Calculated properties

Si-I, substitutional In complexed with substitutional P
functional: HSE06
remark: shallow levels aren't counted
only stable defect charge: 0 e

β-Ga2O3 (space group C2/m), F on O's site next to In on Ga's site
functional: HSE06
remark: shallow levels aren't counted
only stable defect charge: 1 e

zincblende Si0.5Ge0.5 (space group F-43m, No. 216), B-for-Ge substitution complexed with an O interstitial, chemically ordered alloy
functional: HSE06
remark: shallow levels aren't counted
only stable defect charge: -1 e

zincblende GaAs, Si-for-Ga substitution complexed with a Sn-for-Ga substitution
functional: HSE06
remark: shallow levels aren't counted
only stable defect charge: 2 e

wurtzite GaN (space group P63mc, No. 186), Si-for-Ga substitution complexed with a Si-for-Ga substitution
functional: HSE06
remark: shallow levels aren't counted
only stable defect charge: 2 e

bixbyite In2O3, Hf-for-In substitution complexed with a Sn-for-In substitution
functional: HSE06
remark: shallow levels aren't counted
only stable defect charge: 2 e

diamond-cubic Ge (space group Fd-3m), B on Ge's site next to interstitial Li
functional: HSE06
remark: shallow levels aren't counted
only stable defect charge: 0 e

CuAu-I ordered InGaAs2 (space group P-4m2), C on As's site next to Zn on Ga's site, an ordered alloy
functional: HSE06
remark: shallow levels aren't counted
only stable defect charge: -2 e